optB88-vdW//rev-vdW-DF2 gives Hf(HBr)(NH)Br adsorbed on Hf/N-terminated HfN(100) (remark: the same calculation in rev-vdW-DF2 missed its lab check; the program warned about an electronic state) a ΔE_form (ref. Hf(s), HBr(g), NH3(g), H2(g)) of -4.08 eV.
HISS predicts that substitutional F at the O site in a-InGaZnO with In:Ga:Zn = 3:2:1 (relative to half a molecule each of F2 and O2, electron chemical potential at the CBM, O site with original nearest neighbours Ga at 1.85, 1.88 Å and In at 2.20 Å) (remark: a learned potential made the glass; not checked against measurements; one site in one model) has a defect formation energy E^f[X^q] for q = +1 of -0.38 eV and a defect formation energy E^f[X^q] for q = -1 of 1.30 eV.